First-principles data

r2SCAN+rVV10 run on non-crystalline GeSe₂, reaction Ge-Se + HF → Ge-F + H-Se of one molecule with one Ge-Se bond, at one 2.37 Å bond picked as typical, with the attacked Ge bonded to 4 Se, and the leaving Se to 2 Ge at an angle of 98° to the bond (remark: a learned potential made the glass; the highest of 2 saddles) finished: zero-point energy correction to the transition-state energy relative to the free gas and the empty glass = -0.06 eV